{"formula": "Rb-Mg-Bi compound RbMg4Bi3", "sg": "#123", "xc": "r²SCAN", "E_form [eV atom⁻¹]": -0.48}
{"formula": "lithium gold bismuth selenide (LiAuBi2Se4)", "sg": "#10", "xc": "BEEF-vdW", "remark": "doubtful: it includes the strain energy of another functional's geometry", "E_form [eV atom⁻¹]": -0.41}
{"formula": "YGaH6", "sg": "Fm-3m", "xc": "AM05", "E_form [eV atom⁻¹]": 0.02}
{"formula": "PbZn2SnSe4", "sg": "Pmmm", "xc": "revTPSS", "remark": "doubtful: it includes the strain energy of another functional's geometry", "E_form [eV atom⁻¹]": -0.35}
{"formula": "H4Hg2As2BrCl", "sg": "Pmm2", "xc": "SCAN+rVV10", "remark": "doubtful: it includes the strain energy of another functional's geometry", "E_form [eV atom⁻¹]": -0.19}
{"formula": "Co-Mo compound Co4Mo3", "sg": "#139", "xc": "GGA-PBEsol", "E_form [eV atom⁻¹]": 0.12}
{"formula": "Ca3PdCu", "sg": "P21/m", "xc": "PET-OMAD-S (machine-learned potential)", "E_form [eV atom⁻¹]": -0.33}
{"formula": "strontium scandium hafnium oxide (Sr3Sc2HfO9)", "sg": "#164", "xc": "LDA", "remark": "doubtful: it includes the strain energy of another functional's geometry", "E_form [eV atom⁻¹]": -3.35}
{"formula": "W-Ni compound WNi2", "sg": "#12", "xc": "GGA-PBEsol", "E_form [eV atom⁻¹]": -0.01}
{"formula": "Na2NbVS4", "sg": "P-6m2", "xc": "r²SCAN", "E_form [eV atom⁻¹]": -1.35}
{"formula": "SnMo3S6Te2", "sg": "P3m1", "xc": "rMS-RPBEl", "remark": "doubtful: it includes the strain energy of another functional's geometry", "E_form [eV atom⁻¹]": -0.36}
{"formula": "NaSb3O4Br2", "sg": "#38", "xc": "HSE", "E_form [eV atom⁻¹]": -1.28}